GeGa2Te4 (space group R-3m), at 4.5 GPa | r2SCAN+D3(BJ) (remark: doubtful: two programs disagree under rev-vdW-DF2) | unit-cell edge length c: 39.87 angstrom
monoclinic VLiF5 (space group #15), ferromagnetic configuration | PBEsol | unit-cell edge length c: 7.443 angstrom | calculated density: 2.881 g/cc | average nearest-neighbor distance: 1.837 angstrom | cell angle beta (conventional cell): 117.7 degrees